Computed values

r2SCAN+rVV10 predicts that inverse perovskite La3SnN has a volumetric mass density of 6.92 g/cm^3, an energy relative to competing phases of -45 meV/atom, an E_coh of 5.38 eV per atom and a DOS(E_F) of 0.62 per eV per atom.
vdW-DF-cx predicts that BiThTe in No. 129 has a magnetization M of 0.00 Bohr magnetons per atom.
DFT (PBEsol) predicts that Ba3TiAu4 in I-43m has a volumetric mass density of 9.50 g/cm^3 and a DOS(E_F) of 0.98 per eV per atom.
DFT (PBEsol) predicts that ScFeC2 in No. 129 (remark: the magnetic order is undecided) has a magnetization M of 0.00 Bohr magnetons per atom.